Simulation summary

## tetragonal Al₂NiTa [#119]
vdW-DF2 results
N(E) within ~0.2 eV of EF: 0.792 states/eV per atom
average Fermi velocity: 3.203 10⁵ m/s

## tetragonal NbWSi₄ [#141], (001) slab, 16.0 Å film
DFT-PBEsol results
N(E) within ~0.2 eV of EF: 0.377 states/eV per atom